DFT results

According to DFT-r2SCAN, Au substituting for Ru in YRuP (space group P-62m) (1 in 9) has a lattice constant a of 6.794 Å, a lattice constant c of 3.895 Å, a mean distance from the doped site to its 12 nearest neighbours of 2.950 Å and a change in volume per atom of 1.577 %.
At the DFT-r2SCAN level, ZrV4W (space group F-43m) shows a lattice constant a of 7.147 Å.
According to DFT-r2SCAN, MgPbSn4Se6 (space group P2/m) has a lattice constant a of 7.374 Å, a lattice constant b of 4.223 Å and a lattice constant c of 10.30 Å.
At the DFT-r2SCAN level, Pd2Cu3Ga8 (space group Cmmm) shows a lattice constant a of 8.140 Å, a lattice constant b of 12.76 Å, a lattice constant c of 3.941 Å, a density of 7.797 g/cm³, a mean distance to the nearest neighbour of 2.527 Å and a shortest distance between two atoms of 2.482 Å.
According to DFT-r2SCAN, a nickel-on-copper substitution in Y2CuAl3 (space group P3m1) (1 out of 4) has a lattice constant a of 4.430 Å, a lattice constant c of 7.257 Å, a mean distance from the doped site to its 10 nearest neighbours of 2.902 Å and a change in volume per atom of -0.329 %.
According to DFT-r2SCAN, a ruthenium-on-iron substitution in FePS (space group P21/c) (1 out of 12) has a lattice constant a of 5.522 Å, a lattice constant b of 5.516 Å, a lattice constant c of 5.569 Å, a mean distance from the doped site to its 6 nearest neighbours of 2.313 Å and a change in volume per atom of 1.368 %.
At the DFT-r2SCAN level, SnGe2Si13 (space group P-42m) shows a lattice constant a of 5.542 Å and a lattice constant c of 11.06 Å.
At the r2SCAN+D3(BJ) level, a tellurium-on-bromine substitution in YClBr2 (space group C2/m) (1 out of 16) shows a lattice constant a of 7.127 Å, a lattice constant b of 11.99 Å, a lattice constant c of 6.780 Å, a mean distance from the doped site to its 2 nearest neighbours of 3.060 Å and a change in volume per atom of 0.736 %.